Calculations on the initial uptake of bis(ethylcyclopentadienyl)ruthenium after the inhibitor acetic acid (100 Pa; a layer with a one-molecule gap in each cell wherever it stays, which leaves SiOCH with none) on clean Cu(111) vs. methylated amorphous SiO2 as a proxy for SiOCH, with Si-CH3 and OH densities of 2.8 and 1.4 nm⁻² (partial pressure of the precursor: 10 Pa) with transition-state theory on r2SCAN+rVV10 (no better than guessing on published processes) (remark: this method missed its lab check on sticking probabilities; first steps on ideal surfaces, not a film's selectivity; one patch of a glass that a learned potential made; the limits are for a further step that takes 1 s or no time; the slab may have a lower form; this approach missed its lab check on selectivity; uptake on Cu(111) is rough; uptake on SiOCH may be too high) yield a lower limit of log10 of the uptake-rate ratio Cu(111)/SiOCH at 150 °C of 3.7 and an upper limit of log10 of the uptake rate on Cu(111) over that on SiOCH at 150 °C of 7.7.